Computed values

Task: estimate the detailed balance with unit sticking on rev-vdW-DF2 result for C6H6* on Al-terminated Al3Ti(110) (remark: this method missed its lab check on binding energies).
Answer: log10 of the desorption rate constant in s⁻¹ (200 °C) 10.3, log10 of the desorption rate constant in s⁻¹ (300 °C) 11.0 and log10 of the desorption rate constant in s⁻¹ (400 °C) 11.5

Task: estimate the HSE06 on r2SCAN geometries result for a Ga atom (bonded to 4 O; 3.52 Å from the defect) at an O vacancy holding one H (charge +1; as H on metal; the missing O was bonded to 1 In and 3 Zn; nearest metals Zn at 2.0 Å, In at 2.1 Å, Zn at 2.4 Å, Zn at 2.5 Å and Zn at 3.4 Å) in amorphous oxide with a metal composition of In:Ga:Zn = 3:1:2 (remark: such values missed their lab check; a learned potential made the glass).
Answer: quadrupole coupling C_Q of ⁷¹Ga 17.0 MHz